Calculated properties

- parallel bilayer of H-WTe2 on GaS with its upper layer shifted 1/6 of the cell's long diagonal from AbbA AbA stacking, sites lettered from the bottom, anions in capitals, strained to a common lattice, AbbA BcB is at 1/3: r2SCAN+rVV10 (remark: not checked against measurements) energy relative to AbbA BcB stacking 36.59 meV per unit cell, d_int (distance between the layers' facing atomic planes) 3.780 Å, electrostatic potential of the top vacuum region relative to the bottom one -19.7 mV